Calculated properties

Task: estimate the PBE result for cubic TiZrSr₂O₆ [Fm3̄m].
Answer: lattice parameter a 8.111 Å, density 5.108 g/cm3 and mean NN distance 2.161 Å

Q: What does PBE+D3(BJ) give for hexagonal AlB₅N₆ [P6̄2m] (P = 0.5 GPa)?
A: The lattice parameter a is 4.525 Å, the unit-cell edge length c is 6.329 Å, the density is 2.442 g/cm3, the mean NN distance is 1.486 Å, the minimum distance from B to its nearest neighbors is 1.411 Å and the longest center-to-vertex distance in the B coordination polyhedron is 1.509 Å.

Task: estimate the PBE result for rhombohedral AlGa₆P₇ [R3m] (+2% axial strain in the [112̄0] direction).
Answer: lattice parameter a 3.896 Å, unit-cell edge length c 66.52 Å, density 3.726 g/cm3, mean NN distance 2.383 Å, minimum distance from Al to its nearest neighbors 2.381 Å and longest center-to-vertex distance in the Al coordination polyhedron 2.397 Å

Task: estimate the r2SCAN result for trigonal HgCd₅S₃Te₃ [P3m1].
Answer: lattice parameter a 4.402 Å, unit-cell edge length c 21.66 Å, density 5.674 g/cm3, mean NN distance 2.626 Å, minimum distance from S to its nearest neighbors 2.541 Å and longest center-to-vertex distance in the S coordination polyhedron 2.646 Å

Task: estimate the PBEsol result for trigonal GeSi₄C [P3m1] (+1% isotropic strain within the (0001) plane).
Answer: lattice parameter a 3.648 Å, unit-cell edge length c 9.012 Å, density 3.150 g/cm3, mean NN distance 2.143 Å, minimum distance from Si to its nearest neighbors 1.902 Å and longest center-to-vertex distance in the Si coordination polyhedron 2.381 Å

Q: What does PBE give for tetragonal Al₂YLaO₆ [P4/mmm]?
A: The lattice parameter a is 5.335 Å, the unit-cell edge length c is 3.763 Å, the density is 5.856 g/cm3, the mean NN distance is 2.038 Å, the minimum distance from O to its nearest neighbors is 1.881 Å and the longest center-to-vertex distance in the O coordination polyhedron is 1.887 Å.

Q: What does PBEsol give for hexagonal NiPdSi [P6̄2m] (+3% axial strain in the [0001] direction)?
A: The lattice parameter a is 6.016 Å, the unit-cell edge length c is 3.548 Å, the density is 8.654 g/cm3, the mean NN distance is 2.341 Å, the minimum distance from Pd to its nearest neighbors is 2.425 Å and the longest center-to-vertex distance in the Pd coordination polyhedron is 2.765 Å.

Q: What does PBE give for tetragonal BiSi₂NbO₈ [I4̄m2] (+0.75% axial strain in the [001] direction)?
A: The lattice parameter a is 6.862 Å, the unit-cell edge length c is 6.055 Å, the density is 5.662 g/cm3, the mean NN distance is 1.749 Å, the minimum distance from O to its nearest neighbors is 1.641 Å and the longest center-to-vertex distance in the O coordination polyhedron is 1.664 Å.

Task: estimate the PBE result for monoclinic AlGaInP₃ [Cm] (+1.5% isotropic strain within the (100) plane).
Answer: lattice parameter a 13.20 Å, unit cell dimension b 4.050 Å, unit-cell edge length c 5.745 Å, density 3.658 g/cm3, mean NN distance 2.420 Å and minimum distance from Ga to its nearest neighbors 2.392 Å

Task: estimate the PBEsol result for rhombohedral Pt₅Ti₅Ge₃Si₂ [R3m].
Answer: lattice parameter a 4.161 Å, unit-cell edge length c 51.01 Å, density 9.695 g/cm3, mean NN distance 2.530 Å, minimum distance from Ti to its nearest neighbors 2.504 Å and longest center-to-vertex distance in the Ti coordination polyhedron 2.593 Å

Q: What does PBE give for rhombohedral Ga₂NiO₄ [R3m]?
A: The lattice parameter a is 5.942 Å, the unit-cell edge length c is 14.57 Å, the density is 5.862 g/cm3, the mean NN distance is 1.958 Å, the minimum distance from Ni to its nearest neighbors is 1.950 Å and the longest center-to-vertex distance in the Ni coordination polyhedron is 2.099 Å.

Q: What does rev-vdW-DF2 give for rhombohedral Pt₂SnSb₂Te₆ [R3m] (-2% isotropic strain within the (0001) plane)?
A: The lattice parameter a is 4.080 Å, the unit-cell edge length c is 62.54 Å, the density is 8.387 g/cm3, the mean NN distance is 2.908 Å, the minimum distance from Te to its nearest neighbors is 2.679 Å and the longest center-to-vertex distance in the Te coordination polyhedron is 3.326 Å.